[r2SCAN] Zr3Ti2 [C2/c]: electron occupation of the 4d subshell per zirconium atom = 3.2, zirconium 4d band centre (filled states only, Fermi level at zero) = -1.55 eV, electron occupation of the 3d subshell per titanium atom = 2.8, titanium 3d band centre (filled states only, Fermi level at zero) = -1.23 eV
[r2SCAN] monoclinic MgAl₂B₂₈ [Cm]: hole effective mass along b = 0.58 m0, hole eff. mass (19° from ab-plane normal) = 0.64 m0, hole effective mass mh* at 19° from [100] = 2.9 m0
[r2SCAN] tetragonal zinc silicate [I-42d]: bulk modulus B = 149 GPa
[r2SCAN] Ca5In2As [I4/mcm]: ωp = 2.17 eV, root-mean-square Fermi velocity = 3.49 ×10⁵ m/s, ρ0λ product = 43.2 ×10⁻¹⁶ Ω m², lowest plasma frequency ωp = 0.55 eV, maximum plasma frequency = 2.63 eV, electrical resistivity times electron mean free path (ρ·λ) for transport along the best axis = 30.5 ×10⁻¹⁶ Ω m²
[r2SCAN] orthorhombic HfZr₂NiIr₂Ga₃ [Amm2]: electron occupation of the 5d subshell per hafnium atom = 3.0, hafnium 5d band centre (filled states only, Fermi level at zero) = -2.92 eV, electron occupation of the 4d subshell per zirconium atom = 3.0, zirconium 4d band centre (filled states only, Fermi level at zero) = -2.72 eV, electron occupation of the 3d subshell per nickel atom = 8.8, nickel 3d band centre (filled states only, Fermi level at zero) = -2.06 eV
[r2SCAN] hexagonal InTaSe₂ [P-6m2]: ρλ along the worst axis = 33.2 ×10⁻¹⁶ Ω m²
[r2SCAN] tetragonal Y₅Ir₄Sn [P4/mmm]: Y–Ir nearest-neighbor distance = 2.92 Å, nearest-neighbour Sn–Sn distance = 3.36 Å
[r2SCAN+U+rVV10] PuVCl6 [C2/m]: V/N = 26 Å³/atom
[r2SCAN+rVV10] orthorhombic K₂SrCuCl₅ [Cmc2₁]: Cu–Cl nearest-neighbor distance = 2.27 Å, Sr–Cl nearest-neighbor distance = 2.82 Å, K–Cl nearest-neighbor distance = 3.09 Å
[r2SCAN] Sc4Zr [I4/m]: nearest-neighbour Sc–Sc distance = 3.21 Å, Sc–Zr nearest-neighbor distance = 3.23 Å
[r2SCAN] SrGaGe [Imm2]: ΔEf = -0.6 eV per atom
[r2SCAN shifted to the HSE06 gap] tetragonal LaIrSi [P4/nmm]: static index of refraction (electronic only) = 5.51, optical permittivity ε_opt = 30.4, RI at 589 nm = 3.13, Δn(λ → ∞) = 0.354, Δn at 589 nm = 0.785, direct optical absorption onset E_onset at 1 μm⁻¹ = 0.65 eV